First-principles data

compound; symmetry; case; theory; vacuum work function [eV]; observed
Mn4Pd; I4/m; (310)-oriented surface; r²SCAN; 4.27; -
YCoSi; P4/nmm; (001)-oriented surface; r²SCAN; 2.55; -
Nb4MoAs4; I4/m; (110)-oriented surface; GGA-PBEsol; 3.91; -
alpha-MoSi2; I4/mmm; (101) surface; r²SCAN; 5.07; MoSi2 (I4/mmm): work function 4.73 eV
FeB-type titanium monosilicide; -; (001)-oriented surface; r²SCAN; 3.95; -
SmCoSi2; Cmcm; (001)-oriented surface, spin polarization neglected; r²SCAN; 4.00; -
Ni5N; I4/m; (310)-oriented surface, spin polarization neglected; r²SCAN; 4.86; -
NbFe4Si2; P42/mnm; (301)-oriented surface; r²SCAN; 4.27; -
Ca4Y2Mn3Al9; P-3m1; (0001)-oriented surface; r²SCAN; 2.67; -
Zr3TaTc4C4; Pma2; (100)-oriented surface; r²SCAN; 4.05; -
Heusler ScPd2Pb; -; (110)-oriented surface; r²SCAN; 4.04; -
Fe5Co2; R-3m; (11-20)-oriented surface; r²SCAN; 4.90; -
FeIr5; Cmmm; (131)-oriented surface; r²SCAN; 5.34; -
Ge2Te; Cmcm; (010)-oriented surface; r²SCAN+rVV10; 4.41; -
Ti2MoFe6; R-3m; (0001)-oriented surface; GGA-PBEsol; 3.51; -
Zr3O; Cmc21; (010)-oriented surface; GGA-PBEsol; 3.45; -